Ce-substituted Pca2₁ Hf0.5Zr0.5O2, 12.5% of cation sites, Hf14Zr14Ce4O64 SQS supercell, one configuration, matched to the polar phase's (001) plane at -2% biaxial strain, own lowest-energy orientation; r²SCAN (remark: not checked against measurements); shortest cell edge in the pseudocubic setting: 5.003 Å; bpc (apc ≤ bpc ≤ cpc): 5.199 Å; length of the longest pseudocubic cell edge: 5.329 Å